Calculated properties

At the PBEsol level, CuGaSn (I4mm, tetragonal) shows a calculated VBM–CBM gap of 0.00 eV.
At the r2SCAN level, AlMoCo₆ (P6̄m2, hexagonal) (biaxial ε∥ = +1.6%, (112̄0) plane) (remark: doubtful) shows a DOS near EF (about ±0.2 eV) of 0.869 states/eV per atom, a spin polarization around the Fermi energy of -37.44 % and a largest local magnetic moment (spin contribution) of 1.371 μB.
At the PBEsol level, MgCdAs2O7 (C2) shows a mass per unit volume of 4.676 g/cc, a mean nearest-neighbor separation of 1.785 Å, a cell parameter a of 10.59 Å, a cell parameter along the b axis of 8.877 Å, a unit-cell parameter c of 6.708 Å and a conventional unit cell angle β of 116.1 °.
At the PBEsol level, HfTiGe2 (Cmmm) (-1.5% uniaxial strain along [010]) shows a DOS near EF (about ±0.2 eV) of 0.511 states/eV per atom.
At the r2SCAN+rVV10 level, HfSnSe₄ (P3̄m1, trigonal) shows a V/N of 25.9 Å3/atom.
According to rev-vdW-DF2, MoReSe₄ (P6̄m2, hexagonal) has a V/N of 20.2 Å3/atom.
According to PBE+D3, BiSbTe₃ (P2/m, monoclinic) (+1% axial strain in the [010] direction) has a calculated smallest direct gap of 0.223 eV.
According to LAK, Ni2SeO (P4/mmm) (at 5 GPa) has a DOS near EF (about ±0.2 eV) of 0.253 states/eV per atom, an average electron speed at the Fermi level of 5.408 10⁵ m/s, a spin polarization around the Fermi energy of -34.44 % and a largest local magnetic moment (spin contribution) of 1.587 μB.